Computed values

bixbyite In2O3, Te-for-O substitution (TeO), charge +1, spin 1/2, about C1 symmetry, nucleus: In with 5 O at 2.08 to 2.28 Å and 1 Te at 3.06 Å, 3.06 Å from the atom with the most spin | r2SCAN on HSE06 geometries (remark: this charge is never the stable one) | quadrupole coupling eQVzz/h of ¹¹⁵In: 166 MHz | net spin on the atom (in its Voronoi cell): 0.082 electrons
tetragonal rutile O2Sn, In–N defect pair (InSn–NO), charge +3, spin 1/2, about C1 symmetry, nucleus: In with 4 O at 1.97 to 2.23 Å and 1 N at 2.29 Å, part of the defect, 2.29 Å from the atom with the most spin | HSE06 hybrid DFT | quadrupole coupling eQVzz/h of ¹¹⁵In: 320 MHz | field-gradient asymmetry η: 0.03 | net spin on the atom (in its Voronoi cell): 0.019 electrons | net s spin on the atom (in its PAW sphere): 0.003 electrons | net p spin on the atom (in its PAW sphere): 0.012 electrons | net d spin on the atom (in its PAW sphere): 0.011 electrons